Computed values

According to GGA-PBE, SrFe2As4 (Fddd) has an a-axis lattice constant of 5.711 Å, a length of lattice vector b of 9.631 Å and a unit-cell edge length c of 21.09 Å.